First-principles data

| formula | case | method | remark | E°_red (vs. SHE) [V] |
|---|---|---|---|---|
| aqueous [WO₂Cl(OH)(H₂O)₂]/[WOCl(OH)₃(H₂O)]⁻ redox couple | - | ωB97M-V/SMD//B3LYP-D4 with 12 explicit outer waters | the method's mean absolute error on like measurements is 0.19 V | -0.39 |
| aqueous half-reaction [TiF₃(OH)(H₂O)₂] + e⁻ ⇌ [TiF₃(OH)(H₂O)₂]⁻ | - | PBE0-D3(BJ)/SMD//B3LYP-D4 with 12 explicit outer waters | the method's mean absolute error on like measurements is 0.19 V | -0.24 |
| aqueous half-reaction [As(C2O4)(OH)4]⁻ + 2 e⁻ ⇌ [AsO2(C2O4)]³⁻ + 2 H2O | ligand, in any protonation state: oxalate | ωB97M-V/C-PCM//B3LYP-D4 with no outer waters and a literature proton hydration energy | the same calculation in ωB97M-V/SMD missed its lab check | -0.66 |
| the aqueous half-reaction [TiF2(OH)3(H2O)]⁻ + e⁻ ⇌ [TiF2(OH)3(H2O)]²⁻ | - | LC-ωPBE-D3(BJ)/SMD//B3LYP-D4 with no outer waters and a literature proton hydration energy | the same calculation in ωB97M-V/SMD missed its lab check; the method's mean absolute error on like measurements is 0.44 V | -1.45 |
| aqueous half-reaction [TiOF2(OH)2]²⁻ + H2O + H⁺ + e⁻ ⇌ [TiF2(OH)3(H2O)]²⁻ | - | r2SCAN-D4/SMD//B3LYP-D4 with no outer waters | the same calculation in ωB97M-V/SMD missed its lab check; the method's mean absolute error on like measurements is 0.26 V | -1.45 |
| aqueous half-reaction [TiOCl2(OH)2]²⁻ + H2O + H⁺ + e⁻ ⇌ [TiCl2(OH)3(H2O)]²⁻ | - | r2SCAN-D4/SMD//B3LYP-D4 with no outer waters | the same calculation in ωB97M-V/SMD missed its lab check; the method's mean absolute error on like measurements is 0.26 V | -0.96 |
| half-reaction [WOCl₂(OH)₂(H₂O)]⁻(aq) + e⁻ ⇌ [WCl₂(OH)₄]²⁻(aq) | - | r2SCAN-D4/SMD//B3LYP-D4 with 12 explicit outer waters | the method's mean absolute error on like measurements is 0.30 V | -1.03 |